Calculated properties

TaNb2VO8 (C222) by DFT (PBEsol) → D(E) averaged from about 0.4 eV below to about 0.4 eV above EF 0.381 states/eV per atom, degree of spin polarisation around EF -16.52 %, maximum atom-resolved spin moment 1.901 Bohr magnetons
Ru3Co (Imm2), (100) surface, 4.0 Å film by DFT (PBEsol) → average nearest-neighbour interatomic distance 2.411 Å, z_max − z_min of the slab's atomic positions 2.451 Å, minimum interatomic distance 2.353 Å